{"formula": "monoclinic HfO2", "sg": "P21/c", "case": "Sr on Hf's site next to a vacancy of O, charge -1, spin 1/2, on the O site with 3 Hf at a mean 2.08 Å, about C1 symmetry, nucleus: Hf with 6 O at 2.05 to 2.18 Å, with the most spin", "xc": "HSE06", "remark": "hardly checked against measurements for such a metal; the orbital term is left out, and may be large; the isotropic part lacks core polarization", "smallest-magnitude principal value of the ¹⁷⁷Hf hyperfine tensor [MHz]": 207, "¹⁷⁷Hf principal hyperfine coupling constant (middle by magnitude) [MHz]": 214, "¹⁷⁷Hf principal hyperfine coupling constant (largest in magnitude) [MHz]": 253}
{"formula": "HCHO surface species on a Ni2Al3(10-11) slab with aluminum termination", "xc": "detailed balance with unit sticking on r2SCAN+rVV10//rev-vdW-DF2", "remark": "the same calculation in rev-vdW-DF2 missed its lab check on binding energies", "log10(kd/s⁻¹) for desorption at 200 °C": -11.4, "log10(kd/s⁻¹) for desorption at 300 °C": -6.4, "log10(kd/s⁻¹) for desorption at 400 °C": -2.9}
{"formula": "hexagonal La2O3", "sg": "P-3m1", "case": "vanadium-on-La substitution, charge 0, spin 1, about C3v symmetry, nucleus: V with 4 O at 1.91 to 1.97 Å, part of the defect and with the most spin", "xc": "HSE06", "N↑ − N↓ in the atom's Voronoi cell [electrons]": 1.863, "site-projected net spin of s character (PAW sphere) [electrons]": 0.012, "Np↑ − Np↓ in the atom's PAW sphere [electrons]": 0.009, "d contribution to the site's PAW-sphere spin magnetisation [electrons]": 1.812}
{"formula": "(110) surface of α-PbO2-type (Pbcn) GeO2", "case": "bare, lowest termination found", "xc": "r2SCAN+rVV10", "remark": "not checked against measurements", "surface energy per unit area [J/m²]": 1.71}
{"formula": "decomposition of surface-bound CH3CH2I to surface-bound C2H5 and I on Mo(110) with 10.7 coadsorbed F atoms per nm²", "case": "periodic surface cell of 1.12 square nanometres", "xc": "harmonic transition-state theory on optB88-vdW//rev-vdW-DF2", "remark": "the same calculation in rev-vdW-DF2 missed its lab check on clean surfaces' barriers; the layer rearranges into a higher form than its reference, and a lower one may exist; the layer has a lower arrangement that the search missed; further bonds break past the saddle", "log10(k_rev/s⁻¹) at 300 °C, per site at unit coverages": -0.9}
{"formula": "AlN(10-10) terminated by Al–NH2 and N–H groups (one per surface Al and N, respectively)", "case": "reaction N-H* + N-Al(NH2)2* → (N)2Al(NH2)* + NH3 (condensation; following N-H* + AlMe3 → N-AlMe2* + CH4 and then N-AlMe2* + NH3 → N-AlMe(NH2)* + CH4 and then N-AlMe(NH2)* + NH3 → N-Al(NH2)2* + CH4; the grafted Al is bonded to one N and one NH2 of the surface), computational cell spanning 0.93 nm^2", "xc": "r2SCAN+rVV10", "remark": "not checked against measurements", "ΔE (reaction, separated products, best site found) [eV]": 1.65}
{"formula": "monoclinic HfO2(010) between Pt(111) electrodes", "case": "O atom (bonded to 4 Hf at 2.14 to 2.25 Å; 3.6 Å from the defect's centre; 4.2 Å into the monoclinic HfO2(010) from the electrode's outer plane) at F on O's site (2.4 Å into the monoclinic HfO2(010) from the electrode's outer plane) in a stack", "xc": "r2SCAN ΔSCF", "remark": "atoms' shifts narrowly missed their lab check; one small model of the interface; the shift's zero is unsure by a few tenths of an eV", "O 1s core-level shift relative to the mean binding energy 3 to 5.5 Å from the metal in defect-free monoclinic HfO2(010) [eV]": 0.15}
{"formula": "clean rutile SnO2(110)", "case": "C atom (in C2H3O2; bonded to 2 O and C) of reacted acetic acid (split into C2H3O2 (on Sn) and H (on O)), θ = 0.78 nm⁻²", "xc": "r2SCAN+rVV10", "remark": "other products may be lower", "shortest C-O bond distance [Å]": 1.27, "max. C-O bond distance [Å]": 1.28, "r(C-C) [Å]": 1.49, "vertical position with respect to the top non-H surface atom prior to adsorption [Å]": 1.2}
{"formula": "a-InGaZnO (In:Ga:Zn = 4:1:1)", "case": "In atom (bonded to 4 O and 1 H; to 5 O without the defect; 2.14 Å from the defect) at an O vacancy holding two H (charge +2; as one H on metal and a hydroxyl; the missing O was bonded to 3 In; nearest metals In at 2.1 Å, In at 2.1 Å, In at 2.2 Å, In at 3.0 Å and In at 3.5 Å)", "xc": "r2SCAN", "remark": "not checked against measurements; a learned potential made the glass; the structure isn't a minimum in HSE06; without the cell's charged background, about 0.2 eV higher per unit of positive charge; with the core hole its sign may differ", "In 1s BE shift (initial state only) vs. mean In BE of the defect-free film [eV]": 0.67, "defect-induced initial-state shift in the In 1s binding energy of the same atom [eV]": 0.64}
{"formula": "magnesium at the coincidence-lattice interface between Cu(111) and the Al-terminated (0001) face of wurtzite-structure AlN", "case": "one solute per 0.72 nm² of interface, lattice-matched at 13:9 surface cells with a 13.9° twist, mismatch strain of -2.2% and -2.2% taken up by AlN", "xc": "PBEsol", "remark": "the same calculation in r2SCAN missed its lab check; an idealized interface, with no sites tried inside the AlN; the conductor would break within itself first", "change in Griffith work of interfacial separation per solute atom (Rice-Wang, negative if embrittling), solute on the copper fracture surface [eV]": -0.52}
{"formula": "wurtzite GaN", "sg": "P6_3mc", "case": "P_N–Al_Ga center, net spin moment: 1 μB for charge +1, 0 μB for charge 0", "xc": "DD-r2SCAN", "remark": "the pair isn't bound at some charges", "ΔQ (+1/0) [amu^½ Å]": 1.28, "largest shift in atomic position between the relaxed +1 and 0 charge states [Å]": 0.08}
{"formula": "4H-SiC", "sg": "P6_3mc", "case": "O_i–Sc_Si center, 4H, charge +1, spin 1, on the quasi-cubic Si site, C1 symmetry", "xc": "PBEsol on HSE06 geometries", "remark": "the ground state is unsure", "combined contribution of all carbon atoms to the net spin magnetisation [electrons]": 1.59, "combined contribution of all oxygen atoms to the net spin magnetisation [electrons]": 0.09, "combined contribution of all scandium atoms to the net spin magnetisation [electrons]": 0.17, "combined contribution of all silicon atoms to the net spin magnetisation [electrons]": 0.15}
{"formula": "*CH3N → *CH3 + *N on the Al/Ru-terminated RuAl(110) facet", "xc": "rev-vdW-DF2", "remark": "this method missed its lab check", "forward activation barrier from the adsorbed reactant [eV]": 1.50}
{"formula": "OH-terminated bixbyite In2O3(111) with a bridging OH density of 3.4 nm⁻²", "case": "O atom (in C5H7O2; bonded to C, and to In of the surface; one of 2 alike) of reacted acetylacetone (enol) (split into C5H7O2 (on In) and H (on O)), θ = 0.56 nm⁻²", "xc": "r2SCAN on r2SCAN+rVV10 geometries", "remark": "other products may be lower", "ground-state Bader charge of O [e]": -1.25, "atoms-in-molecules (AIM) charge on O with the core vacancy present and its charge counted [e]": -0.75, "adsorbate Bader electron gain in the core-hole state (overstates charge transfer)": 0.20, "spread of initial-state O 1s binding-energy shifts over like sites (maximum minus minimum) [eV]": 0.07}
{"formula": "beta-Ga2O3", "sg": "C2/m", "case": "Be on Ga's site, on the Ga site with 4 O neighbours at a mean 1.84 Å, net spin 2 μB at charge +1 and 1 μB at charge 0", "xc": "HSE06", "remark": "the same atoms are lower as another defect", "ΔQ (+1/0) [amu^½ Å]": 2.53, "largest shift in atomic position between the relaxed +1 and 0 charge states [Å]": 0.25}
{"formula": "I2 adsorbed on the ZrAl3(110) surface, D0₂₃ structure, Al-terminated", "xc": "r2SCAN+rVV10//rev-vdW-DF2", "remark": "the same calculation in rev-vdW-DF2 missed its lab check on binding energies; some starts fell apart, so it may be short-lived", "harmonic free energy of adsorption at 10 Pa and 200 °C [eV]": -0.43, "harmonic free energy of adsorption at 10 Pa and 300 °C [eV]": -0.20, "harmonic free energy of adsorption at 10 Pa and 400 °C [eV]": 0.03}
{"formula": "α-cristobalite SiO2(101) with 4.9 single silanols per nm²", "case": "reaction O-AlMeCl* + H2O → O-AlMe(OH)* + HCl (co-reactant's ligand exchange; following O-H* + AlMe2Cl → O-AlMeCl* + CH4; the grafted Al is bonded to one O and one OH of the surface), 1.63 nm² cell", "xc": "rev-vdW-DF2//r2SCAN+rVV10", "remark": "r2SCAN+rVV10 missed its lab check on barriers; a higher saddle may lie on the way", "forward barrier from the adsorbed state [eV]": 1.25, "barrier height measured from the separated reactants [eV]": 0.22, "reverse reaction barrier, measured from an intermediate [eV]": 0.41}
{"formula": "clean Cu(100) surface", "case": "surface Cu atom (bonded to H and 8 Cu; level with the adsorbate-free surface's top heavy atom) beside reacted SiH3(NiPr2) (split into C6H16NSi (on Cu) and H (on Cu)), θ = 0.99 nm⁻²", "xc": "r2SCAN on r2SCAN+rVV10 geometries", "remark": "other products may be lower", "ground-state Bader charge of Cu [e]": 0.08, "atoms-in-molecules (AIM) charge on Cu with the core vacancy present and its charge counted [e]": 0.55}
{"formula": "amorphous ternary oxide containing gallium and zinc in a mole ratio of 1 to 5", "case": "O atom (neighbours Zn at 1.83 Å (which has 4 O), Zn at 1.86 Å (4 O), Zn at 1.91 Å (4 O); 2.74 Å from the defect) at an O vacancy (charge +2; the missing O was bonded to 1 Ga and 2 Zn; nearest metals Ga at 2.4 Å, Zn at 2.7 Å, Zn at 2.7 Å, Zn at 2.7 Å and Zn at 2.8 Å)", "xc": "HSE06 ΔSCF on r2SCAN geometries", "remark": "not checked against measurements; a learned potential made the glass; without the cell's charged background, about 0.2 eV higher per unit of positive charge", "O 1s XPS binding energy shift vs. the mean over O atoms in the defect-free film [eV]": -0.71}
{"formula": "interstitial H defect in the near-interface region of an amorphous Al2O3/monolayer WSe2 stack", "case": "on the a-Al2O3 side, 4.8 Å from interface 1, bonds: 1 O at charge +1, 2 Al at charge -1", "xc": "TASK", "remark": "one site in one model; includes a wider rearrangement of the stack; its depth differs with its charge; the same calculation in HSE06 missed its lab check", "thermodynamic charge transition level ε(+1/-1) relative to the valence band maximum of monolayer WSe2 [eV]": 1.31}
{"formula": "bare monoclinic-phase ZrO2 (-111) substrate", "case": "Ge atom (in Cl3Ge; bonded to 3 Cl, and to O of the surface) of reacted GeCl4 (split into Cl3Ge (on O and Zr) and Cl (on Zr)), θ = 0.75 nm⁻²", "xc": "PBEsol ΔSCF on r2SCAN+rVV10 geometries", "remark": "its lab check passed, but had no case like this; a 3p hole stands in for the 3d one; other products may be lower", "EB(Ge 3d5/2) (adsorbate-free surface E_vac = 0, calibrated to one experimental line) [eV]": 37.86}
{"formula": "interstitial O near the interface of SiO2 on the polar faces of 4H-SiC", "case": "2.2 Å into the 4H-SiC from interface 2, the C face, (000-1), of 4H-SiC against SiO2, bonded to 3 Si at charge +2, bonded to 1 C + 2 Si at charge -2", "xc": "r2SCAN", "remark": "one site in one model; includes a wider rearrangement of the stack; involves a charge that breaks a bond of the interface's own; the defect moves or rebonds away from this site; its depth differs with its charge; the same calculation in HSE06 missed its lab check", "effective Hubbard correlation energy U of the defect at charge +1 [eV]": 0.93, "effective Hubbard correlation energy U of the defect at charge 0 [eV]": 0.97}
{"formula": "Ti5Si3", "sg": "P6_3/mcm", "case": "H bound to the Si vacancy, H at a site neighboring 3 Ti", "xc": "r2SCAN", "remark": "not checked against measurements", "vacancy trapping energy of interstitial hydrogen neglecting zero-point energy (positive when trapping is favorable) [eV]": 0.40, "interstitial H–vacancy binding energy including zero-point energy (positive = attractive) [eV]": 0.34}
{"formula": "Ru(0001)-(2×2) with 0.25 ML of O in hcp sites", "case": "Br atom (bonded to 3 Ru of the surface) of reacted TiBr4 (split into Br3Ti (on O and Ru) and Br (on Ru)), θ = 0.99 nm⁻²", "xc": "r2SCAN ΔSCF on r2SCAN+rVV10 geometries", "remark": "not checked against measurements; other products may be lower", "Br 3d5/2 BE shift (after adding the work function of the surface without adsorbates, reference: Br attached to Ti in TiBr4 vapor) [eV]": -1.70, "Br 3d5/2 BE shift, initial-state part (adsorbate-free surface WF added, reference: Br bonded to Ti in gas-phase TiBr4) [eV]": 0.92, "Br 3d5/2 BE shift due to final-state effects, referenced to Br bound to Ti in TiBr4 vapor (WF of the adsorbate-free surface added to the BE) [eV]": -2.62}